Calculated properties

Within DFT-r2SCAN, Ga₂Al₃P₅ (R3m) (P = 2 GPa) is found to have a static k value of 10.1.
Within DFT (LDA), Mg2C3 (Pnnm) (-1.2% biaxial strain in the (001) plane) is found to have a static k value of 10.3.
Within DFT-r2SCAN, FrAu₂CuSe₂ (C2/m) (under uniaxial strain of +2% in the [010] direction, other dimensions fixed) is found to have a static k value of 7.7.
Within DFT-r2SCAN, LaNbO₄ (P2/c) (lattice fixed to that of LuNbO₄) is found to have a static k value of 16.7. In experiments on unstrained LaNbO4 (C2/c), the static permittivity is 20 (ceramic, microwave frequency).
CsLiCdS₂ (P3m1) was studied in DFT-PBEsol, where its static k value equals 9.5.
Within DFT-r2SCAN, Ca2AuO2Br (R-3m) is found to have a static k value of 8.7.
Li₃InAl₂S₆ (I-4) was studied in DFT-PBEsol, where its static k value equals 7.3.
Within DFT-PBEsol, MgZn₂AsClI₂ (Pm) is found to have a static k value of 8.7.